DFT results

- HfO2:Ce (Pca2₁, Ce on 6.25% of cation sites), (111) film, -2% biaxial strain, Hf30Ce2O64 SQS cell, homogeneous polarization switching via the tetragonal phase: r2SCAN+rVV10 (remark: not checked against measurements; the tetragonal structure is distorted) switching barrier 62.9 meV per formula unit, energy of the reversed state relative to the start, with the dopants left in place 8.9 meV per formula unit, spontaneous polarization (half the charge switched along c) 55.6 μC/cm², spontaneous polarization (normal to the film) 33.2 μC/cm²
- wurtzite-structure AlN, (0001) film, biaxial strain ε = -1%, lowest-lying unconstrained +P to −P path found, 48 f.u.: DFT (LDA) (remark: not checked against measurements) switching barrier 103.2 meV per formula unit
- polar orthorhombic Hf0.5Zr0.5O2 (space group 29) with cation-site Mg at 6.25% and compensating O vacancies on 3.12% of the O sublattice, zero external stress, single Hf15Zr15Mg2O62 SQS cell, lowest-lying free (unconstrained) switching path found, 32-f.u. cell: r2SCAN+rVV10 (remark: not checked against measurements) switching barrier 25.8 meV per formula unit
- Al0.67Sc0.33N (wurtzite), Ge content 18.8% of cation sites, compensating cation vacancies 6.25% of cation sites, stress-free, one Al20Sc16Ge9N48 SQS, homogeneous ferroelectric reversal along the path through the layered-hexagonal nonpolar reference: DFT-PBEsol (remark: not checked against measurements) switching barrier 90.0 meV per formula unit, energy of the reversed state relative to the start, with the dopants left in place 7.6 meV per formula unit, spontaneous polarization (half the charge switched along c) 101.2 μC/cm²